First-principles data

With rVV10, we obtain for F₃GeI [Cmc2₁, #36] (at 3 GPa) a theoretical bandgap of 1.83 eV.
With vdW-DF-C09, we obtain for Cd2GeO4 [I4/mmm] (on the lattice of Pb2GeO4) a density of electronic states g(E) within roughly 0.2 eV on either side of the Fermi level of 0.154 states/eV per atom.
Calculations on AsInS₃Se [P1, #1] with r²SCAN yield a V/N of 27.3 Å3/atom.
Calculations on ordered AgIn₀.₅Ga₀.₅Te₂ [I4̄2m, #121] with SCAN+rVV10 yield a formation energy of -0.24 eV atom⁻¹.